1. Sr3VN3 (Cmcm): DFT (PBEsol) average volume per atom 18.2 Å³ per atom
2. Ni2GeS4 (Fd-3m), +3% biaxial strain in the (001) plane: LDA (VWN) computed E_gap 0.00 eV
3. Ti2NbHfSi4 (Pmmm): DFT (PBEsol) average DOS within approximately ±0.2 eV of the Fermi level 0.561 states/eV per atom
4. ZrRuSi (P-62m), +1.5% uniaxial strain along [11-20]: r2SCAN meta-GGA (remark: doubtful: the k-mesh, or the interpolation on it, may be too coarse) R at 589 nm 53.69 %, 589 nm refractive index 4.231, extinction coefficient κ (λ = 589 nm) 3.030